We ran LDA on a 2D sheet of berndtite (tin disulfide) (P-3m1, No. 164) (3 monolayers) and found that its cleavage energy E<sub>cl</sub> is 0.28 J m-2.